Simulation summary

1. trigonal As2LaLi3 in P-3m1: evGW0@r2SCAN theoretical band gap Eg 0.7 eV
2. Sn2Ge2SSe3 in Cmmm: TASK theoretical band gap Eg 0.0 eV
3. Ti5Sn in Cmmm: HISS theoretical band gap Eg 0.0 eV
4. rhombohedral Ba2O9Ru3Sr in R-3m: rSCAN theoretical band gap Eg 0.0 eV
5. trigonal Pd3S8V2 in P-3m1: LC-ωPBE theoretical band gap Eg 6.4 eV
6. orthorhombic Fe6Mg2Pb3Sn in Imm2, pressure: 9 GPa: HSE06 hybrid DFT theoretical band gap Eg 0.0 eV
7. tetragonal Cu2HgSnTe4 in I-42m, -2.4% uniaxial strain parallel to [001]: HSE06 hybrid DFT theoretical band gap Eg 0.4 eV
8. NaPbCoH6 in F-43m: RS-DDH theoretical band gap Eg 2.9 eV
9. orthorhombic AgCsS3U in Cmcm: DFT (PBEsol) theoretical band gap Eg 0.0 eV
10. CaOF in C2/m, +2.4% biaxial strain in the (001) plane: HSE06 hybrid DFT theoretical band gap Eg 5.8 eV
11. monoclinic C14H8S2 in P21/c: MGGAC theoretical band gap Eg 3.0 eV
12. Cs6OSe2 in P-3m1, on the lattice of Rb6OSe2: HSE06 hybrid DFT theoretical band gap Eg 3.3 eV